When interstitial Ne in Cu$_4$CaP$_2$ in P4$_2$/mnm, No. 136 is calculated with r2SCAN (remark: in a cell of 28 atoms), the binding energy E$_b$ of one inserted Ne atom is -3.55 eV and the V(host + one Ne atom) − V(host) is 34.0 Å3.

We ran r2SCAN+rVV10 on interstitial Ne in Hg2BeTe3 in Cmc21 and found that its binding energy E$_b$ of one inserted Ne atom is -0.51 eV, its V(host + one Ne atom) − V(host) is 7.7 Å3 and its change in the cell's net magnetic moment due to a single neon interstitial is 0.00 μB.

When interstitial Ne in MnCo2 in P-3m1 is calculated with r2SCAN, the binding energy E$_b$ of one inserted Ne atom is -7.07 eV, the V(host + one Ne atom) − V(host) is 22.1 Å3 and the change in the cell's net magnetic moment due to a single neon interstitial is 1.41 μB.